Simulation summary

Q: What does r2SCAN give for Sc8ZrN6 (R-3)?
A: The modulus of rigidity is 78 GPa and the E-modulus is 196 GPa.

Task: estimate the PBEsol result for the (101) surface of YWC2 (Pnma).
Answer: specific surface energy 2.02 J/m2